Calculated properties

[r²SCAN] Al4Ag5 (P-1), -0.75% axial strain in the [001] direction: lattice constant a = 5.025 Å, lattice constant b = 5.023 Å, lattice constant c = 6.900 Å, density = 7.300 g/cm³, mean distance to the nearest neighbour = 2.725 Å, shortest distance from Ag to its first shell of neighbours = 2.715 Å
[r²SCAN] La4AsPTe2 (Pmm2), -2% biaxial strain in the (001) plane: lattice constant a = 4.308 Å, lattice constant b = 6.193 Å, lattice constant c = 9.221 Å, density = 6.187 g/cm³, mean distance to the nearest neighbour = 3.010 Å, shortest distance from As to its first shell of neighbours = 2.984 Å
[r²SCAN] MnFeO3 (P21/m): lattice constant a = 5.252 Å, lattice constant b = 2.901 Å, lattice constant c = 6.881 Å, density = 5.133 g/cm³, mean distance to the nearest neighbour = 1.923 Å, β of the conventional cell = 101.5 °; vs observed: MnFeO3 (bixbyite, Ia-3): density 4.945 g/cm³
[r²SCAN] AuAsSe (P21/m), external pressure of 6 GPa: lattice constant a = 3.877 Å, lattice constant b = 3.703 Å, lattice constant c = 8.066 Å, density = 10.07 g/cm³, mean distance to the nearest neighbour = 2.549 Å, change in volume = -7.465 %
[r²SCAN] V4W (I4/m): lattice constant a = 6.752 Å, lattice constant c = 3.033 Å, density = 9.310 g/cm³, mean distance to the nearest neighbour = 2.602 Å, shortest distance from V to its first shell of neighbours = 2.596 Å, longest distance from V to its first shell of neighbours = 3.033 Å
[GGA-PBEsol] Ni5Rh4Co2 (P-1): lattice constant a = 4.429 Å, lattice constant b = 5.659 Å, lattice constant c = 5.704 Å, density = 10.63 g/cm³, mean distance to the nearest neighbour = 2.477 Å
[r²SCAN] Y4Ag3Zn (P4/mmm), -2% biaxial strain in the (001) plane: lattice constant a = 3.536 Å, lattice constant c = 14.78 Å, density = 6.692 g/cm³, mean distance to the nearest neighbour = 3.102 Å, shortest distance from Y to its first shell of neighbours = 3.070 Å, longest distance from Y to its first shell of neighbours = 3.736 Å
[r²SCAN] ZnSnPb2Te4 (P4/mmm), external pressure of 6 GPa: lattice constant a = 4.328 Å, lattice constant c = 12.17 Å, density = 8.077 g/cm³, mean distance to the nearest neighbour = 2.961 Å, shortest distance from Pb to its first shell of neighbours = 2.989 Å, longest distance from Pb to its first shell of neighbours = 3.095 Å
[r²SCAN] BiCoLa2Ca (Imma), (001) plane strained biaxially by +1%: lattice constant a = 7.605 Å, lattice constant b = 10.36 Å, lattice constant c = 7.565 Å, density = 6.529 g/cm³, mean distance to the nearest neighbour = 2.839 Å, shortest distance from Bi to its first shell of neighbours = 3.728 Å
[GGA-PBEsol] Ni6FeW (P4/mmm), external pressure of 5 GPa: lattice constant a = 3.527 Å, lattice constant c = 7.005 Å, density = 11.28 g/cm³, mean distance to the nearest neighbour = 2.474 Å, shortest distance from Ni to its first shell of neighbours = 2.467 Å, longest distance from Ni to its first shell of neighbours = 2.504 Å
[HSE] Hg2MgSTe2 (Cm), external pressure of 2 GPa: lattice constant a = 14.56 Å, lattice constant b = 4.417 Å, lattice constant c = 6.158 Å, density = 6.587 g/cm³, mean distance to the nearest neighbour = 2.576 Å, shortest distance from Mg to its first shell of neighbours = 2.401 Å
[HSE] Ag2BaSiSe2Te2 (Fmm2): lattice constant a = 10.16 Å, lattice constant b = 10.70 Å, lattice constant c = 8.652 Å, density = 5.608 g/cm³, mean distance to the nearest neighbour = 2.606 Å